Calculated properties

He migration by the interstitial mechanism in HfO2 (polar orthorhombic, charge 0) was studied in RPA+ on HSE06's orbitals (remark: this method missed its lab check), where its energy barrier to migration along [0 0 1] equals 1.49 eV.
Within CCSD(T) embedded in RPA+, interstitial gold (Au_{i}) diffusion in 4H-SiC (singly positive) (remark: r2SCAN's value in the smaller cell, where this and the later corrections are taken, differs from the larger cell's by 0.27 eV; this method missed its lab check) is found to have a migration energy within the (0 0 1) plane of 0.78 eV.